## antipolar orthorhombic Pbca Hf$_{0.5}$Zr$_{0.5}$O$_{2}$ with an yttrium cation fraction of 6.25% and a compensating oxygen-vacancy concentration of 1.56% of O sites, Hf$_{15}$Zr$_{15}$Y$_{2}$O$_{63}$ SQS supercell, one configuration, matched to the polar phase's (111) plane at +3% biaxial strain, own lowest-energy orientation
r²SCAN+rVV10 results
volume per cation: 34.80 Å3
in-plane film stress, averaged over the two in-plane directions (tensile > 0): 9.7 GPa

## molybdenum thermal ALD on Mo(110), precursor MoBr$_{4}$, second reactant O$_{2}$, third reactant NH$_{3}$, doses: 10 Pa for 2 s then 100 Pa for 10 s then 100 Pa for 10 s, with 5 s purges
a mean-field microkinetic model on RPBE//rev-vdW-DF2 (worse than guessing on published processes) results
remark: this model missed its lab check; saturation is unsure, as dense layers rebuild the surface; no growth of Mo; that may be false, as this functional puts deposition too far uphill
net Mo growth per cycle at 300 °C: -0.011 atoms/nm²

## cubic In$_{2}$O$_{3}$, oxygen divacancy, total spin moment of 1 μB in the +3 charge state and 0 μB in the +2 charge state, with a metastable structure in the +3 charge state
hybrid DFT (HSE06) results
remark: one charge is never the lowest (negative U); the pair isn't bound at some charges; the host also self-traps holes; such energies were too low in their lab check
vertical photoluminescence energy for hole capture at charge +2: 0.55 eV
vertical photoionisation energy for hole release from charge state +3: 1.88 eV

## gas-phase dissociation SeH(NMe2) → SeH + NMe2
B2GP-PLYP-D3(BJ)//ωB97X-D3(BJ) results
remark: not checked against measurements
bond dissociation energy (BDE) at 0 K: 2.00 eV

## HfZrO4 in Cmmm, Ga on Hf's site
DD-RSH-CAM results
remark: this charge state isn't settled
shortest Ga–O bond length, q = -3: 2.29 Å
off-center distance of the Ga dopant, charge state -3: 0.00 Å

## wurtzite AlN with 16.7% Zn and 16.7% Ti on the cation sublattice, single-domain (0001) epitaxial film, -3% biaxial strain, alloy modeled by one Al$_{32}$Zn$_{8}$Ti$_{8}$N$_{48}$ SQS
DFT (LDA) results
remark: the same calculation in r2SCAN+rVV10 missed its lab check
effective piezoelectric coefficient d$_{33}$,f of a clamped film along the film normal: 2.66 pm/V

## amorphous SiOCN with 11% H (modelled as Si40O40N18C10H14), reaction Si-C + NH3 → Si-NH2 + H-C of one molecule with one Si-C bond, at one 1.98 Å bond picked for a low transition state and for a low product, with the attacked Si bonded to 2 O, 1 N and 1 C, and the leaving C to 2 H and 2 Si at angles of 97°, 109° and 140° to the bond, before the molecule comes
r²SCAN+rVV10 results
remark: the glass is a bond-switching model
Bader charge on Si at the site of attack: 3.04 e
Bader charge on the leaving C atom: -1.33 e

## gaseous SiF3N(CH3)2
ωB97X-D3(BJ) results
permanent electric dipole moment (μ): 2.97 D